Calculated properties

Calculations on the Cu_Zr⁰ defect in ZrTiCu2Si4 (P4mm) (pure-element reservoirs, 32-atom supercell) with MS0 (remark: doubtful: it includes the strain energy of another functional's geometry) yield an energy of formation of 3.85 eV.

With vdW-DF-cx, we obtain for the Ba_i⁰ defect in Ba2SrBr6 (P31m) (pure-element reservoirs, 27-atom supercell) (remark: doubtful) an energy of formation of 2.40 eV.

Calculations on the Hf_In⁰ defect in Hf2Zn3In (Fmmm) (pure-element reservoirs, 36-atom supercell) with SevenNet-l3i5 (machine-learned potential) yield an energy of formation of 0.84 eV.

With GGA-PBEsol, we obtain for the V_Te⁰ defect (site 2 of 2) in In5Te6 (C2/m) (33-atom host supercell, In-rich regime) an energy of formation of 0.96 eV.

Calculations on the v_Ti⁰ defect in Ti2VGe6 (C222) (pure-element reservoirs, 36-atom supercell) with r²SCAN yield an energy of formation of 3.23 eV.

Calculations on the V_Si⁰ defect (next to 1 Mo, 5 Si and 4 W) in WMoGeSi3 (P4/mmm) (pure-element reservoirs, 48-atom supercell) with HSE (remark: doubtful: it includes the strain energy of another functional's geometry) yield an energy of formation of 3.37 eV.

With AM05, we obtain for the V_Cd⁰ defect (next to 3 Se and 1 Te) in MgCd4Se2Te3 (Cm) (pure-element reservoirs, 30-atom supercell) (remark: doubtful: it includes the strain energy of another functional's geometry) an energy of formation of 3.22 eV.

With r²SCAN, we obtain for the V_Co⁰ defect (next to 10 Co and 2 Rh) in RhCo8 (I4/mmm) (27-atom host supercell, Rh-rich regime) an energy of formation of 1.64 eV.